Computed values

The (11-20) surface of Cs3Cl2Br (P-3m1) (12.4 Å film) was studied in r2SCAN, where its calculated bandgap equals 4.58 eV.

As measured, AgAlO2 (β, cristobalite type) has a band gap of 2.83 eV. AgAlO₂ (I4̄2d) was studied in GW (G₀W₀@r2SCAN), where its calculated bandgap equals 2.44 eV.

Within HSE06, the YSc₈(1 1 0) surface (I4/mmm) (13.8 Å thick film) is found to have a calculated bandgap of 0.00 eV.

the VCo₅(1 0 0) surface (Cmmm) (8.7 Å thick film) was studied in LDA (remark: doubtful), where its calculated bandgap equals 0.00 eV.

Within PBEsol, the CrIr₄(0 0 1) surface (I4/m) (7.5 Å thick film) is found to have a calculated bandgap of 0.00 eV.

A slab model of the (112̄0) surface of Rb₂YScS₄ (~8 Å thick, outermost Rb replaced by Na) was studied in HSE12, where its calculated bandgap equals 3.82 eV.

Experiment gives bulk CoGe2 (phase not stated) a band gap of 0 eV (metallic, no gap). the CoGe₂(1 0 1) surface (I4/mcm) (9.4 Å thick film) was studied in BLYP, where its calculated bandgap equals 0.00 eV.

The (11-20) surface of LiReO3 (R3c) (10.1 Å film) was studied in r2SCAN, where its calculated bandgap equals 0.00 eV.

Within HSE06, the CdZn₃S₂Se₂(0 1 0) surface (Cm) (7.9 Å thick film) is found to have a calculated bandgap of 2.95 eV.

B3AlSb3As (Pmm2) was studied in LAK, where its calculated bandgap equals 0.32 eV.

When LuPO4 (I41/amd) is measured, the band gap is 8.3 eV. Within HISS, scheelite-type LuPO₄ is found to have a calculated bandgap of 8.86 eV.

the Ti₅Ru₆As(0 0 1) surface (Immm) (12.9 Å thick film) was studied in HSE06, where its calculated bandgap equals 0.00 eV.

the ZrTiSn(1 0 1) surface (P4/nmm) (10.6 Å thick film) was studied in HSE12, where its calculated bandgap equals 0.00 eV.

the Ca₃Ni₂Ga₃(0 1 0) surface (C2/m) (10.2 Å thick film) was studied in r2SCAN, where its calculated bandgap equals 0.00 eV.

the LaGa₂Si₂(112̄0) surface (P3̄m1) (12.8 Å thick film) was studied in HSE06, where its calculated bandgap equals 0.00 eV.

Y₄NiRu₃Ga (Cm) was studied in HSE06, where its calculated bandgap equals 0.00 eV.